formula & system & method & minimum O-Ti distance between adsorbate O and surface Ti [Å] \\
\hline
iPrOH adsorbed on bare TiN(100) & non-dissociative adsorption, θ = 0.86 nm⁻² & vdW-DF2 & 2.34 \\